[DFT-PBE] tetragonal ordered Mg₀.₇₅Zn₀.₂₅O(1 0 0) (space group I4/mmm, #139), 8.5 Å thick film: valence band maximum below the vacuum level = 4.83 eV
[DFT-PBEsol] Ti2Pt2GeSi (space group P-4m2), Ta substituting for Ti (site 1 of 2), under -0.75% of biaxial strain in the (001) plane, 12.5% Ta: calculated widest band gap in the vicinity of the Fermi level = 0.899 eV, calculated HOMO-LUMO gap = 0.000 eV
[DFT (r2SCAN)] monoclinic F3 Mg1 N3 Pt3 (space group Pm, #6) (remark: doubtful: it includes the strain energy of another functional's geometry): enthalpy of formation = -0.58 eV/atom
[DFT (r2SCAN)] L11 PtAg: D(E) averaged from about 0.4 eV below to about 0.4 eV above EF = 0.397 states/eV per atom
[DFT (LDA)] orthorhombic Mo1 Ta1 W1(1 0 0) (space group Fmm2, #42), 7.9 Å thick film: mean nearest-neighbor separation = 2.594 Å, film thickness measured between the outermost atomic centers = 6.313 Å, minimum nearest-neighbour distance = 2.528 Å
[DFT (LDA)] delafossite PdCoO₂(11-20), 5.6 Å thick film: D(E) averaged from about 0.2 eV below to about 0.2 eV above EF = 0.662 states/eV per atom
[DFT-PBEsol] AlCl₃ (aluminum chloride), chlorine-site selenium (Se_Cl) in a sheet, +1% in-plane biaxial strain, 16.7% Se doping: lattice parameter a = 5.987 Å, geometric thickness (center to center of the outermost atoms) = 2.903 Å, average nearest-neighbor distance at the 2-coordinate dopant site = 2.473 Å, areal strain based on area per atom = 0.000 %
[DFT (r2SCAN)] tetragonal Co1 Hf1 Ni1 Si2(1 0 0) (space group P4/nmm, #129), 3.7 Å thick film: electron work function = 4.70 eV
[MS2] trigonal Pb1 S1 Se1 Zn1 (space group P3m1, #156) (remark: doubtful: the cell's symmetry or starting geometry may have kept it from a lower structure): calculated band gap Eg = 0.00 eV
[r²SCAN+D3(BJ)] tetragonal Cu1 O2 Sn1 (space group P4mm, #99): D(E) averaged from about 0.2 eV below to about 0.2 eV above EF = 0.294 states/eV per atom, ⟨vF⟩ = 4.387 10⁵ m/s
[DFT-PBE] orthorhombic Ga2 In1 N3(0 1 0) (space group Imm2, #44), 10.0 Å thick film: mean nearest-neighbor separation = 1.963 Å, film thickness measured between the outermost atomic centers = 8.621 Å, minimum nearest-neighbour distance = 1.884 Å
[BLYP] HfMoN2 (space group P-6m2), (11-20) surface, 7.4 Å film (remark: doubtful: it includes the strain energy of another functional's geometry): surface energy per unit area = 0.95 J/m²
[DFT-PBE] tetragonal ordered Hf₀.₅Zr₀.₂₅Ti₀.₂₅O₂ (space group I-42m, #121), neutral hafnium-site vacancy (V_Hf), 24-atom supercell, referenced to the pure elements (remark: doubtful): E_form = 16.41 eV
[PBE+D3(BJ)] trigonal ordered MoSSe₀.₅Te₀.₅ (space group P3m1, #156), selenium-site bismuth (Bi_Se), substituted fraction x = 1/4: lattice parameter a = 3.250 Å, unit-cell parameter c = 12.88 Å, average nearest-neighbor distance at the 3-coordinate dopant site = 2.843 Å, change in average atomic volume = 1.601 %
[DFT-PBE] Ni2AlAs (space group Pmn21), (100) surface, 5.3 Å film: D(E) averaged from about 0.2 eV below to about 0.2 eV above EF = 0.695 states/eV per atom
[DFT-PBEsol] tetragonal CrSi₂ (chromium disilicide) (space group I4/mmm, #139), (1 1 0)-oriented surface, 6.5 Å thick film (remark: doubtful): D(E) averaged from about 0.2 eV below to about 0.2 eV above EF = 0.908 states/eV per atom
[DFT (r2SCAN)] defect stannite zinc indium selenide(1 0 1) (space group I-42m, #121), 10.2 Å thick film: valence band maximum below the vacuum level = 6.03 eV
[HSE06@PBE] tetragonal ordered ZnTe₀.₂₅Se₀.₅S₀.₂₅ (space group P-42m, #111): calculated band gap Eg = 1.98 eV
[DFT-PBE] monoclinic Ga1 O8 Sc1 Ta2 (space group Cm, #8): enthalpy of formation = -2.68 eV/atom
[SevenNet-l3i5+D3(BJ) (machine-learned potential)] monoclinic Ge2 P3 Si1 (space group Cm, #8) (remark: without LO-TO splitting): highest optical phonon frequency at Γ = 465 1/cm
[DFT-PBEsol] monoclinic Ge1 N4 Si2 (space group Cc, #9): volume = 10.2 Å³/atom
[DFT-PBE] rhombohedral Mg3 O7 Zn4 (space group R3m, #160), neutral oxygen-site vacancy (V_O) (site 4 of 7), 42-atom supercell, referenced to the pure elements: E_form = 5.31 eV
[DFT (LDA)] orthorhombic Ta1 W2 (space group Fmmm, #69): D(E) averaged from about 0.2 eV below to about 0.2 eV above EF = 0.436 states/eV per atom, ⟨vF⟩ = 8.217 10⁵ m/s
[DFT (LDA)] trigonal Nb2 O3 Se1 (space group P3m1, #156), ε_biaxial = -3%, strain plane (0001) in the ordered-cell basis (remark: doubtful): D(E) averaged from about 0.4 eV below to about 0.4 eV above EF = 0.773 states/eV per atom
[DFT (LDA)] Al2CS (space group R3m), (11-20) surface, 6.9 Å film: calculated smallest direct gap = 1.113 eV
[DFT (r2SCAN)] orthorhombic ordered Hf₀.₅Ti₀.₅GeO₄ (space group Immm, #71): electron effective mass m* = 0.56 m_e
[DFT (r2SCAN)] SiSn (space group I-4m2): D(E) averaged from about 0.4 eV below to about 0.4 eV above EF = 0.087 states/eV per atom
[DFT-PBE] niobium iron antimonide half-Heusler, niobium-site zirconium (Zr_Nb), 12.5% Zr doping: lattice parameter a = 5.977 Å, average nearest-neighbor distance at the 4-coordinate dopant site = 2.647 Å, change in average atomic volume = 1.079 %
[MEAM (force field)] Fe5Ni (space group Cmmm), (010) surface, 12.1 Å film: surface energy per unit area = 2.32 J/m²
[optB88-vdW] monoclinic Mo4 W3(1 1 0) (space group C2/m, #12), 8.6 Å thick film: D(E) averaged from about 0.2 eV below to about 0.2 eV above EF = 0.888 states/eV per atom
[rev-vdW-DF2] trigonal S1 Se1 W1 (space group P-3m1, #164), selenium-site bromine (Br_Se), substituted fraction x = 1/8: ΔE_sub = 1.28 eV
[DFT-PBEsol] Ge5Si2C (space group P3m1), (11-20) surface, 9.4 Å film: conduction band minimum below the vacuum level = 4.50 eV